Calculated properties

According to DFT-LDA, the (010) face of scandium monogermanide (ScGe) [Cmcm, no. 63] (5.1 Å thick) has a N(E) within ~0.2 eV of E$_{F}$ of 0.855 states/eV per atom.